Computed values

We ran GFN1-xTB (tight binding) on titanium niobium sulfide (TiNb3S8) (P-3m1) (-3% biaxial strain in the (0001) plane) (remark: doubtful: it relaxed to a cell whose proportions differ from the given one's by over 8%) and found that its density of electronic states g(E) within roughly 0.4 eV on either side of the Fermi level is 0.913 states/eV per atom, its E_strain is 10.00 meV per atom and its mean in-plane stress σ∥ (positive = tensile) is -3.982 GPa.

When Lu6As3Sb2Bi (C2/m) is calculated with DFT-PBEsol, the density of electronic states g(E) within roughly 0.4 eV on either side of the Fermi level is 0.182 states/eV per atom.

When intermetallic AgSnBi (P4/nmm) is calculated with HSE12+SOC, the density of electronic states g(E) within roughly 0.4 eV on either side of the Fermi level is 0.433 states/eV per atom.

We ran vdW-DF-C09 on Pt3AuSb8 (R-3) and found that its density of electronic states g(E) within roughly 0.4 eV on either side of the Fermi level is 0.312 states/eV per atom.

We ran r²SCAN+rVV10 on Ti4S4Se3Te (P3m1) and found that its density of electronic states g(E) within roughly 0.4 eV on either side of the Fermi level is 0.352 states/eV per atom.

We ran r²SCAN+rVV10 on intermetallic LaMnAl6 (P4/mmm) (spins alternating (100) planes) and found that its density of electronic states g(E) within roughly 0.4 eV on either side of the Fermi level is 0.420 states/eV per atom and its maximum local spin moment is 2.941 μ_B.

We ran N12 on tantalum molybdenum telluride (Ta4MoTe10) (R3m) and found that its density of electronic states g(E) within roughly 0.4 eV on either side of the Fermi level is 0.595 states/eV per atom.

When intermetallic Nb2Ir3Ru3 (P-3m1) is calculated with HSE12s+SOC, the density of electronic states g(E) within roughly 0.4 eV on either side of the Fermi level is 0.602 states/eV per atom.